Computed values

Ga2NiBa [#166], (10-10)-oriented surface, 7.2 Å film by BEEF-vdW (remark: doubtful: it includes the strain energy of another functional's geometry) -> surface energy 0.85 J/m²
AlCaSiH [#156], (11-20)-oriented surface, 6.2 Å film by AM05 -> surface energy 1.08 J/m²
LaAuZn2Ge [I4mm], (100) surface, 8.5 Å film by PET-OMat-S (machine-learned potential) -> surface energy 0.95 J/m²
CuCa2F8 [#12], (100)-oriented surface, 8.9 Å film by r2SCAN+SOC -> surface energy 0.56 J/m²
RbAu2PSe4 [I222], (010) surface, 16.0 Å film by r2SCAN+SOC (remark: doubtful: it includes the strain energy of another functional's geometry) -> surface energy 0.11 J/m²
CuAg8 [#148], (0001)-oriented surface, 20.8 Å film by MEAM (force field) -> surface energy 0.84 J/m²
CoLa2Ba [#164], (10-10)-oriented surface, 10.5 Å film by r²SCAN -> surface energy 0.53 J/m²
AuSnBi [P3m1], (11-20) surface, 4.2 Å film by GGA-PBEsol -> surface energy 0.62 J/m²
Mg3IrAu2 [P4/mmm], (110) surface, 11.0 Å film by HSE03 (remark: doubtful: it includes the strain energy of another functional's geometry) -> surface energy 1.25 J/m²
TiHf2N2 [#12], (001)-oriented surface, 22.5 Å film by r²SCAN -> surface energy 2.46 J/m²
sodium peroxide [#71], (010)-oriented surface, 9.7 Å film by LDA (remark: doubtful: it includes the strain energy of another functional's geometry) -> surface energy 0.58 J/m²
CuSnSb [F-43m], (110) surface, 4.6 Å film by GGA-PBEsol -> surface energy 0.53 J/m²
Zn2HgS3 [#36], (110)-oriented surface, 7.6 Å film by HSE12 (remark: doubtful: it includes the strain energy of another functional's geometry) -> surface energy 0.32 J/m²
InAuCa [#62], (100)-oriented surface, 3.6 Å film by HSE12 (remark: doubtful: it includes the strain energy of another functional's geometry) -> surface energy 0.81 J/m²
Co2Pt2NiAl [P4mm], (110) surface, 7.6 Å film by EAM (force field) -> surface energy 2.12 J/m²
YNiAl3 [Pnma], (001) surface, 21.1 Å film by LDA (remark: doubtful: it includes the strain energy of another functional's geometry) -> surface energy 1.94 J/m²
Pd3Mo2 [#139], (110)-oriented surface, 3.8 Å film by MEAM (force field) -> surface energy 2.04 J/m²
LaGa4Al [Cmcm], (110) surface, 4.3 Å film by r2SCAN+SOC (remark: doubtful: it includes the strain energy of another functional's geometry) -> surface energy 0.77 J/m²
SrHN [#63], (001)-oriented surface, 16.3 Å film by mBEEF -> surface energy 0.32 J/m²
Al3ZnCa3Ge2 [#189], (10-10)-oriented surface, 6.0 Å film by BEEF-vdW (remark: doubtful: it includes the strain energy of another functional's geometry) -> surface energy 0.98 J/m²
Nb2Ti5 [#15], (001)-oriented surface, 13.4 Å film by MACE-MPA-0 (machine-learned potential) -> surface energy 1.93 J/m²
HfZrMoIr [F-43m], (110) surface, 9.2 Å film by GGA-PBEsol -> surface energy 2.49 J/m²
NiPtCo2Fe2 [#164], (10-10)-oriented surface, 7.0 Å film by EAM (force field) (remark: doubtful: the cells may differ in a second way, such as a distortion that only some of them made, so their differences needn't come from the stated change) -> surface energy 2.28 J/m²
Al6Ni5Pt [#65], (010)-oriented surface, 12.3 Å film by r2SCAN+rVV10 -> surface energy 1.98 J/m²
CoBa2N2 [#12], (010)-oriented surface, 8.4 Å film by vdW-DF-cx (remark: doubtful: it includes the strain energy of another functional's geometry) -> surface energy 0.95 J/m²
PbSn2Te3 [Immm], (010) surface, 12.7 Å film by HISS+SOC (remark: doubtful: it includes the strain energy of another functional's geometry) -> surface energy 0.13 J/m²
PtZn3 [Pmmn], (100) surface, 4.4 Å film by GGA-PBEsol -> surface energy 1.17 J/m²
Au3O4 [#14], (010)-oriented surface, 13.6 Å film by HSE (remark: doubtful: it includes the strain energy of another functional's geometry) -> surface energy 0.77 J/m²
AgSc6Te2 [#189], (10-10)-oriented surface, 20.2 Å film by PET-OMat-S (machine-learned potential) -> surface energy 0.79 J/m²
MoTi3C4 [#139], (100)-oriented surface, 4.3 Å film by PET-OMat-S (machine-learned potential) -> surface energy 1.56 J/m²
D022 niobium trialuminide, (100)-oriented surface, 5.7 Å film by r²SCAN -> surface energy 2.19 J/m²
IrPTe [Pmn21], (010) surface, 9.8 Å film by TM -> surface energy 1.55 J/m²